DFT results

| Compound | Symmetry | Case | Functional | Remark | Result |
|---|---|---|---|---|---|
| MgCdTe2 | Amm2 | +2% uniaxial strain along [010] | HSE06 | - | longest distance from Te to its first shell of neighbours 2.939 Å; mean transverse strain -0.562 % |
| Cs2CaMn2Te4 | C2/m | +1.6% biaxial strain in the (010) plane | r²SCAN | - | longest distance from Te to its first shell of neighbours 2.797 Å; strain normal to the (010) plane -0.859 % |
| W2TiS5Te | Cm | -1% biaxial strain in the (001) plane | HSE06+D3 | - | longest distance from Te to its first shell of neighbours 2.789 Å; strain normal to the (001) plane 0.763 % |
| orthorhombic SnZrTe<sub>10</sub> | Amm2, orthorhombic | at 8 GPa | r2SCAN+rVV10 | - | longest distance from Te to its first shell of neighbours 3.845 Å; change in volume -19.43 % |
| La2YBiTe2 | Imm2 | - | r²SCAN | - | longest distance from Te to its first shell of neighbours 3.285 Å |
| monoclinic InSbTe<sub>2</sub> | C2/m, monoclinic | at 4 GPa | r²SCAN | doubtful: two programs disagree under PBEsol | longest distance from Te to its first shell of neighbours 3.148 Å |
| triclinic Cu4Pb4TeSSe4 | P-1, No. 2 | under biaxial strain of +1.2% in the (100) plane | r²SCAN | - | longest distance from Te to its first shell of neighbours 2.692 Å; strain normal to the (100) plane -1.643 % |
| monoclinic Hg<sub>2</sub>Pb<sub>3</sub>S<sub>2</sub>Te<sub>3</sub> | Cm, monoclinic | -0.8% uniaxial strain along [010] | PBEsol | - | longest distance from Te to its first shell of neighbours 3.247 Å; mean transverse strain 0.285 % |
| beta-TeO2 | Pbca | at 2 GPa | HSE06+D3 | - | longest distance from Te to its first shell of neighbours 2.120 Å; change in volume -6.090 % |
| monoclinic Ti<sub>2</sub>AgLi<sub>3</sub>Cs<sub>4</sub>Te<sub>8</sub> | C2, monoclinic | -1% biaxial strain in the (001) plane | r²SCAN | - | longest distance from Te to its first shell of neighbours 2.806 Å; strain normal to the (001) plane 0.924 % |